crystal; space group; theory; remark; E_form [eV per atom]
KTaF6; R-3m; PET-MAD-S 1.6+D3(BJ) (machine-learned potential); -; -3.53
Pb3Si3Ge2; Pmm2, No. 25; DFT-r2SCAN; -; 0.28
Ti3Rh2Ag intermetallic; P4/mmm, No. 123; vdW-DF2; doubtful: it includes the strain energy of another functional's geometry; -0.40
cesium calcium iodide Cs2CaI4; I4/mmm, No. 139; r2SCAN+D3(BJ); -; -2.04
Hf4ZnC2P; P-6m2, No. 187; DFT-PBEsol; -; -0.86
Co4Pt5 intermetallic; I4/mmm, No. 139; DFT-r2SCAN; -; -0.12
magnesium hexafluorotitanate (MgTiF6); C2/m, No. 12; RPA@r2SCAN; -; -3.60
hafnium zirconium nitride HfZr2N2; Immm, No. 71; DFT-PBEsol; -; -1.59
ScHfNi intermetallic; P4/nmm, No. 129; r2SCAN+rVV10; -; -0.27
CuZn2Al intermetallic; Pmmn, No. 59; PET-OMAD-S (machine-learned potential); doubtful: it relaxed to a cell whose proportions differ from the given one's by over 8%; -0.07
HfZr3Pd8; Immm; DFT-HSE06; -; -0.95
Bi3SbS4O4; Amm2, No. 38; DFT-r2SCAN; -; -0.84